Calculated properties

cubic KBaCoH6 [F-43m, no. 216], neutral V_H, 36-atom cell, from the pure elements by HSE06 (remark: doubtful: it includes the strain energy of another functional's geometry) => formation energy 0.98 eV
monoclinic Sc4Al3N7 [Cm, no. 8], neutral V_N (site 3 of 7), 42-atom cell, from the pure elements by PBEsol => formation energy 3.47 eV
TaIrRhZn [I-4m2], neutral Ta-on-Zn antisite, 32-atom cell, from the pure elements by HSE06 (remark: doubtful: it includes the strain energy of another functional's geometry) => formation energy 0.98 eV
monoclinic UFe4Al8 [C2/m, no. 12], neutral V_Al (12-fold site), 26-atom cell, from the pure elements by BLYP (remark: doubtful: it includes the strain energy of another functional's geometry) => formation energy 2.08 eV
rhombohedral IrAlF6 [R-3, no. 148], neutral V_Ir, 32-atom cell, from the pure elements by r²SCAN => formation energy 4.53 eV
orthorhombic CaW2B6 [Immm, no. 71], neutral V_B (3-fold site), 27-atom cell, from the pure elements by rev-vdW-DF2 (remark: doubtful: it includes the strain energy of another functional's geometry) => formation energy 2.68 eV
Y2Fe2CSi2 [C2/m], neutral Y-on-Fe antisite, 28-atom cell, from the pure elements by PBEsol => formation energy 4.23 eV
rhombohedral Y3N2 [R-3m, no. 166], neutral N_i, 35-atom cell, N-rich by r2SCAN-L (remark: doubtful: it includes the strain energy of another functional's geometry) => formation energy -3.30 eV
hexagonal Mg2FeGa3 [P63/mmc, no. 194], neutral Ga_Fe, 36-atom cell, from the pure elements by PBEsol => formation energy 0.14 eV
trigonal Cd6S2Se3Te [P3m1, no. 156], neutral V_Cd (site 6 of 6), 48-atom cell, from the pure elements by r²SCAN (remark: doubtful) => formation energy 3.40 eV
trigonal LaPdTl [P31m, no. 157], neutral N_i, 27-atom cell, from the pure elements by PET-OMat-S (machine-learned potential) => formation energy -0.70 eV
Hf2NiSi2 [C2/m], neutral Hf vacancy (8-fold site), 30-atom cell, from the pure elements by HSE06 (remark: doubtful: it includes the strain energy of another functional's geometry) => formation energy 4.12 eV
tetragonal Ir3PtAl4 [P4/mmm, no. 123], neutral V_Pt, 32-atom cell, from the pure elements by LDA (remark: doubtful: it includes the strain energy of another functional's geometry) => formation energy 2.03 eV
rhombohedral Ti4NbMo3C4 [R3m, no. 160], neutral Nb_Ti (site 2 of 2), 24-atom cell, from the pure elements by PET-OMat-S (machine-learned potential) => formation energy 0.50 eV
monoclinic TiCl3 [C2/c, no. 15], neutral V_Cl (site 3 of 3), 32-atom cell, Ti-rich by rMS-RPBEl (remark: doubtful: it includes the strain energy of another functional's geometry) => formation energy 0.36 eV
ScAlN2 [Pmc21], neutral Al vacancy, 32-atom cell, from the pure elements by PET-OMat-S (machine-learned potential) (remark: doubtful: it relaxed to a cell whose proportions differ from the given one's by over 8%) => formation energy 7.80 eV
spinel CdIn2O4 [Fd-3m], neutral Na interstitial, 28-atom cell, from the pure elements by LDA (remark: doubtful: it includes the strain energy of another functional's geometry) => formation energy -0.26 eV
Pd3Se8 [R-3], neutral H interstitial, 44-atom cell, from the pure elements by PBEsol => formation energy 0.56 eV
rhombohedral Mg4RhAu2Ag [R-3m, no. 166], neutral V_Mg (next to 1 Ag, 4 Au, 6 Mg and 3 Rh), 32-atom cell, from the pure elements by HSE06 (remark: doubtful: it includes the strain energy of another functional's geometry) => formation energy 1.39 eV
hexagonal Ba3Sr2Al5Sn [P-6m2, no. 187], neutral V_Sr, 33-atom cell, from the pure elements by PBEsol (remark: doubtful) => formation energy 1.50 eV
orthorhombic TaIr5 [Cmmm, no. 65], neutral V_Ir (site 2 of 3), 36-atom cell, Ta-rich by N12 (remark: doubtful: it includes the strain energy of another functional's geometry) => formation energy 2.24 eV
In2Ga3As4Sb [I-4m2], neutral Sb-on-Ga antisite (site 2 of 2), 30-atom cell, from the pure elements by r²SCAN => formation energy 2.41 eV
Sc3In2AlN6 [Pm], neutral N vacancy (site 2 of 6), 48-atom cell, from the pure elements by PBEsol (remark: doubtful: it relaxed to a cell whose proportions differ from the given one's by over 8%) => formation energy 2.84 eV
tetragonal Pd2CuSn [P4/mmm, no. 123], neutral V_Cu, 32-atom cell, from the pure elements by r2SCAN+D3(BJ)-ATM => formation energy 0.38 eV
monoclinic B3NPAs [Cm, no. 8], neutral N_As, 24-atom cell, from the pure elements by WC (remark: doubtful: it includes the strain energy of another functional's geometry) => formation energy -1.27 eV
monoclinic PdAgO2 [P2/m, no. 10], neutral V_Pd (6-fold site), 24-atom cell, from the pure elements by PET-MAD-S 1.6 (machine-learned potential) => formation energy 4.26 eV
tetragonal NpAs2 [P4/nmm, no. 129], neutral As_i, 24-atom cell, Np-rich by r²SCAN => formation energy 2.56 eV
KSbO3-type KBiO3, neutral V_K (3-fold site), 60-atom cell, from the pure elements by LDA (remark: doubtful: it includes the strain energy of another functional's geometry) => formation energy 4.76 eV
tetragonal Cu9Zn2Ge [P4/mmm, no. 123], neutral B_i, 48-atom cell, from the pure elements by r2SCAN+SOC (remark: doubtful: it includes the strain energy of another functional's geometry) => formation energy 2.27 eV
orthorhombic HfGeSiN4 [I212121, no. 24], neutral V_Ge, 28-atom cell, from the pure elements by rSCAN (remark: doubtful: it includes the strain energy of another functional's geometry) => formation energy 5.91 eV
CaPt4Si2 [P42/mnm], neutral Si interstitial, 28-atom cell, from the pure elements by r2SCAN+rVV10 (remark: doubtful: it includes the strain energy of another functional's geometry) => formation energy 1.76 eV
CdSnSe2 [P-1], neutral H interstitial, 24-atom cell, from the pure elements by PBEsol+D3(BJ) (remark: doubtful: it includes the strain energy of another functional's geometry) => formation energy 1.04 eV